Computed values

AgF (P6_3/mmc, #194) by r2SCAN -> ΔHf -1.16 eV per atom [measured: AgF (Fm-3m): formation enthalpy -1.06 eV/atom (298 K)]
WCr2AlO8 (Imm2, #44) by the learned potential PET-OMATPES, at its own relaxed structure and not DFT's -> volume after relaxation with a machine learning potential 9.88 Å³/atom, formation energy from a machine learning potential at its own optimized geometries -2.500 eV per atom, ML-potential decomposition energy (negative if stable, all structures relaxed with the same potential) 21 meV per atom
Li5Mn3P4 (P-42m) by r2SCAN (remark: the magnetic order is undecided) -> maximum local magnetic moment 3.76 μB, saturation magnetic polarisation Js 0.24 T, abs((N_↑ − N_↓)/(N_↑ + N_↓)) at EF 100 %, magnetic energy difference ΔE = E_other − EFM (lowest-energy other order) -261 meV per magnetic atom
KLaAlF7 (C2/m) by r2SCANh -> computed Eg^dir 8.84 eV, D_calc 4.06 g cm⁻³, E_hull (compound itself excluded from the hull) 23 meV per atom
KO (Cmce) by PBE -> D_calc 2.32 g cm⁻³, E_hull (compound itself excluded from the hull) -76 meV per atom, E_coh 3.04 eV per atom [measured: density 2.4 g/cm³]
Pt3BiSe5 (P31c, #159) by r2SCAN -> magnetization M 0.00 μB/atom
karrooite (Ti2MgO5) by r2SCAN -> r2SCAN-calculated ε_inf 4.70
TaUN3 (Cmcm, #63) by r2SCAN -> maximum local magnetic moment 1.26 μB, saturation magnetic polarisation Js 0.00 T, magnetic energy difference ΔE = E_other − EFM (lowest-energy other order) -45 meV per magnetic atom
MgGdN2 (R-3m, #166) by PBE -> rigidity modulus 66 GPa, tensile modulus 168 GPa
Nb2IrCuO8 (Imm2, #44) by r2SCAN -> ΔHf -1.96 eV per atom
DyI3 (P-31m, #162) by rev-vdW-DF2 -> D_calc 5.42 g cm⁻³, E_hull (compound itself excluded from the hull) -193 meV per atom
perovskite-type Rh3HoB by PBE -> ΔHf -0.80 eV per atom
Tl2(BF4)F (I-42m) by r2SCAN -> D_calc 5.80 g cm⁻³, E_hull (compound itself excluded from the hull) 192 meV per atom, E_coh 4.25 eV per atom
WScC2 (P6_3/mmc, #194) by PBE -> rigidity modulus 75.6 GPa, tensile modulus 206 GPa
Cs2O (Pnma, #62) by r2SCAN+rVV10 -> D_calc 5.14 g cm⁻³, E_hull (compound itself excluded from the hull) 18 meV per atom, E_coh 2.64 eV per atom [measured: Cs2O (R-3m): density 4.65 g/cm³, cohesive energy 2.5 eV per atom]
Hf3Te4S (P-3m1) by r2SCAN+rVV10 -> ΔHf -1.11 eV per atom